DFT results

formula, symmetry, method, result
RbNa2TeF, P4/mmm, HLE17, orientationally averaged effective hole mass (harmonic average) 0.918 m0
TiIrCoAl, "F-43m, cubic", WC, V/N 13.3 Å3/atom